{"compound": "hydroxyl-terminated monoclinic HfO₂ (1̄11) (terminal OH: 2.3 nm⁻², bridging OH: 2.3 nm⁻², H₂O: 2.3 nm⁻²)", "system": "surface Hf atom (bonded to 7 O; 2.0 Å below the adsorbate-free surface's top heavy atom) beside intact adsorbed Hf(NMe2)4, areal coverage of 0.76 per square nanometer", "method": "PBEsol ΔSCF on r2SCAN+rVV10 geometries", "remark": "its lab check passed, but had no case like this; its calibration, in a metal, may not carry over; at best metastable, as a reacted form is lower; a bond of the surface opens; less sure for a transition metal in a compound", "core-level Hf 4f7/2 binding energy (from the vacuum level of the adsorbate-free surface, calibrated to one measured line) [eV]": 20.71}
{"compound": "(101) face of low cristobalite (SiO₂) bearing 4.9 Cl atoms per nm²", "system": "etch step (*O)3SiCl + HCl(g) + H2O(g) → (*O)2SiCl2 + *OH + H2O(g) (HCl breaking the Si-O back bond, with H2O as the proton's relay), 1.63 nm² supercell", "method": "rev-vdW-DF2//r2SCAN+rVV10", "remark": "r2SCAN+rVV10 missed its lab check on barriers", "activation barrier (from the adsorbed state) [eV]": 1.52, "transition-state energy (relative to the separated reactants) [eV]": 0.93, "reverse barrier (from the adsorbed products) [eV]": 0.06}